Within HSE06 on r2SCAN geometries, Ni on Ga's site at the As core of the perfect 60° dislocation in gallium(III) arsenide [F-43m, #216] (Burgers vector 1/2⟨110⟩, line along ⟨110⟩, glide plane (111), core structure: glide set, with a 5/7 ring and a single period, one defect per 16.0 Å of line) (remark: not checked against measurements; includes the potential of a charged line, which depends on the cell) is found to have a transition level above the bulk valence band (+2/+1, at the core) of 0.23 eV and a transition level above the bulk valence band (+1/-1, at the core) of 0.66 eV.

Within r2SCAN meta-GGA, Sc on Si's site at the C core of the 90° Shockley partial in carborundum [F-43m, #216] (Burgers vector 1/6⟨112⟩, line along ⟨110⟩, glide plane (111), core structure: glide set, with the double-period reconstruction, one defect per 12.3 Å of line) (remark: not checked against measurements) is found to have a transition level above the bulk valence band (0/-1, at the core) of 0.91 eV and a transition level above the bulk valence band (0/-1, in the bulk) of 0.31 eV.